First-principles data

r2SCAN+rVV10 predicts that vacancy-compensated Y-doped Pca2₁ ZrO2 (Y on 12.5% of cation sites, vacancies on 3.12% of O sites) with the dopants filling adjacent cation planes normal to b in turn (unstressed, Zr28Y4O62 simulation cell, uniform polarization switching through a tetragonal intermediate structure) (remark: the polar phase is strongly distorted; includes an atom's hop to another site) has a volume per cation site (at the transition state) of 34.29 Å³ and a theoretical band gap (at the transition state) of 4.34 eV.
r2SCAN+rVV10 gives ZrO2, polar orthorhombic phase (Pca21) ((001) film, +2% epitaxial strain) a volume per cation site of 34.86 Å³, a mean polar displacement of the anions from their fluorite sites of 0.263 Å and a mean in-plane stress (positive if tensile) of 8.0 GPa.
r2SCAN+rVV10 predicts that P42/nmc HfO2 with 12.5 cation% Ce layered plane by plane into adjacent cation planes normal to the polar phase's c-axis (supercell of Hf28Ce4O64, σij = 0 for all components) (remark: the tetragonal cell is distorted, and is tetragonal only on average) has a volume per cation site of 33.95 Å³.
r2SCAN+rVV10 gives wurtzite GaN containing 16.7 at.% gadolinium relative to total cations ((0001) layer under equibiaxial strain of -3%, one Ga40Gd8N48 special quasi-random cell, domain-wall-free polarity inversion through the h-BN-like layered structure) (remark: 4f levels left out) a volume per cation site (at the transition state) of 26.33 Å³, a c/a ratio (at the transition state) of 1.871 and a theoretical band gap (at the transition state) of 1.48 eV.
r2SCAN+rVV10 gives polar Pca2₁ Hf0.5Zr0.5O2 containing La on 18.8% of cation sites together with compensating O-site vacancies on 4.69% of O sites (zero stress, one Hf13Zr13La6O61 special quasirandom structure (SQS)) (remark: the polar phase is strongly distorted) a volume per cation site of 35.39 Å³ and a mean polar displacement of the anions from their fluorite sites of 0.232 Å.
r2SCAN+rVV10 predicts that polar orthorhombic (Pca21) Hf0.5Zr0.5O2 with Sc on 6.25% of the cation sites and compensating vacancies on 1.56% of the O sites (clamped to the polar phase's (001) plane at +3% biaxial strain, in its own lowest orientation, one quasi-random Hf15Zr15Sc2O63 cell) has a volume per cation site of 34.68 Å³ and a mean in-plane stress (positive if tensile) of 8.8 GPa.
r2SCAN+rVV10 predicts that t-ZrO2:La (P42/nmc) with 12.5% La on the cation sublattice and 3.12% charge-compensating V_O on the O sublattice (epitaxially strained to the (111) plane of the polar phase at 0% biaxial strain, in its own lowest-energy orientation, single Zr28La4O62 SQS) (remark: the tetragonal cell is distorted, and is tetragonal only on average) has a volume per cation site of 34.87 Å³ and a mean in-plane stress (positive if tensile) of 1.3 GPa.
r2SCAN+rVV10 predicts that wurtzite GaN containing 8.33 at.% yttrium relative to total cations ((0001)-oriented film at -2% biaxial strain, single Ga44Y4N48 special quasirandom structure) has a volume per cation site of 22.93 Å³, a c/a ratio of 1.667, a mean internal parameter u of 0.3731 and a mean in-plane stress (positive if tensile) of -8.2 GPa.
r2SCAN+rVV10 predicts that oxygen-deficient Hf0.5Zr0.5O2 in the antipolar Pbca phase, with 1.56% of oxygen sites empty and no charge compensation (zero stress, one Hf16Zr16O63 special quasirandom structure (SQS)) has a volume per cation site of 33.20 Å³.
r2SCAN+rVV10 gives monoclinic (P21/c) HfO2 with Sr on 3.12% of the cation sites and compensating vacancies on 1.56% of the O sites (clamped to the polar phase's (111) plane at -2% biaxial strain, in its own lowest orientation, one quasi-random Hf31SrO63 cell) (remark: the monoclinic phase is strongly distorted) a volume per cation site of 34.27 Å³ and a mean in-plane stress (positive if tensile) of -3.3 GPa.
r2SCAN+rVV10 predicts that wurtzite AlN with Ca on 25% of the cation sites and Zr on 25% of the cation sites (stress-free, one quasi-random Al24Ca12Zr12N48 cell, uniform polarization reversal through the layered hexagonal structure) has a volume per cation site (at the transition state) of 25.14 Å³, a c/a ratio (at the transition state) of 1.264 and a theoretical band gap (at the transition state) of 1.14 eV.
r2SCAN+rVV10 gives tetragonal (P42/nmc) Hf0.5Zr0.5O2 with Ti on 9.38% of the cation sites (stress-free, one quasi-random Zr15Hf14Ti3O64 cell) a volume per cation site of 33.33 Å³.
r2SCAN+rVV10 gives zincblende AlN with 6.25% Si and 2.08% charge-compensating vacancies on the cation sublattice (zero stress, one Al44Si3N48 special quasirandom structure (SQS)) a volume per cation site of 20.63 Å³.
r2SCAN+rVV10 gives wurtzite Al0.75Sc0.25N containing 8.33 at.% lanthanum relative to total cations ((0001)-oriented film at +3% biaxial strain, single Al32Sc12La4N48 special quasirandom structure) a volume per cation site of 24.52 Å³, a c/a ratio of 1.453, a mean internal parameter u of 0.4088 and a mean in-plane stress (positive if tensile) of 7.6 GPa.
r2SCAN+rVV10 gives layered hexagonal (held flat) GaN with Mg on 25% of the cation sites and Nb on 12.5% of the cation sites (stress-free, one quasi-random Ga30Mg12Nb6N48 cell) a volume per cation site of 22.83 Å³ and a c/a ratio of 1.323.
r2SCAN+rVV10 gives monoclinic (P21/c) Hf0.5Zr0.5O2 with Gd on 6.25% of the cation sites and compensating vacancies on 1.56% of the O sites (clamped to the polar phase's (001) plane at -2% biaxial strain, in its own lowest orientation, one quasi-random Hf15Zr15Gd2O63 cell) a volume per cation site of 34.17 Å³ and a mean in-plane stress (positive if tensile) of -9.8 GPa.
r2SCAN+rVV10 predicts that polar orthorhombic (Pca21) Hf0.5Zr0.5O2 with Ce on 12.5% of the cation sites (σ = 0, Hf14Zr14Ce4O64 SQS (one configuration), homogeneous P reversal through Pbcm, O anions traversing the metal planes) has a volume per cation site (at the transition state) of 33.69 Å³ and a theoretical band gap (at the transition state) of 2.28 eV.
r2SCAN+rVV10 predicts that Pca2₁ ZrO2 with 6.25% Al on cation sites and 3.12% F on anion sites (fully relaxed, one Zr30Al2O62F2 SQS, lowest unconstrained polarization switching pathway found for 32 f.u.) has a volume per cation site (at the transition state) of 33.92 Å³ and a theoretical band gap (at the transition state) of 4.40 eV.
r2SCAN+rVV10 gives t-HfO2:Sc (P42/nmc) with 12.5% Sc on the cation sublattice and 3.12% charge-compensating V_O on the O sublattice (epitaxially strained to the (111) plane of the polar phase at +2% biaxial strain, in its own lowest-energy orientation, single Hf28Sc4O62 SQS) (remark: the tetragonal cell is distorted, and is tetragonal only on average) a volume per cation site of 33.29 Å³ and a mean in-plane stress (positive if tensile) of 2.6 GPa.
r2SCAN+rVV10 gives P42/nmc-phase ZrO2 with 6.25% Mo cation substitution compensated by vacancies on 3.12% of the cation sites (zero stress, one Zr29Mo2O64 special quasirandom structure (SQS)) a volume per cation site of 33.75 Å³.
r2SCAN+rVV10 predicts that wurtzite AlN co-doped with Zn (12.5% of cation sites) and Ti (12.5% of cation sites) (zero stress, one Al36Zn6Ti6N48 special quasirandom structure (SQS)) has a volume per cation site of 21.54 Å³, a c/a ratio of 1.586 and a mean internal parameter u of 0.3842.
r2SCAN+rVV10 gives polar Pca2₁ HfO2 containing Sb on 18.8% of cation sites together with compensating O-site vacancies on 4.69% of O sites (zero stress, single Hf26Sb6O61 SQS cell, homogeneous polarization switching with polar and spacer layers interchanged) (remark: another path to the same state is lower) a volume per cation site (at the transition state) of 35.29 Å³ and a theoretical band gap (at the transition state) of 2.97 eV.
r2SCAN+rVV10 predicts that polar orthorhombic (Pca21) HfO2 with Si on 6.25% of the cation sites ((111)-oriented film at -1% biaxial strain, single Hf30Si2O64 special quasirandom structure) has a volume per cation site of 32.73 Å³, a mean polar displacement of the anions from their fluorite sites of 0.204 Å and a mean in-plane stress (positive if tensile) of -3.3 GPa.
r2SCAN+rVV10 predicts that t-Hf0.5Zr0.5O2:Sc (P42/nmc) with 12.5% Sc on the cation sublattice and 3.12% charge-compensating V_O on the O sublattice (epitaxially strained to the (001) plane of the polar phase at 0% biaxial strain, in its own lowest-energy orientation, single Hf14Zr14Sc4O62 SQS) has a volume per cation site of 33.24 Å³ and a mean in-plane stress (positive if tensile) of 1.6 GPa.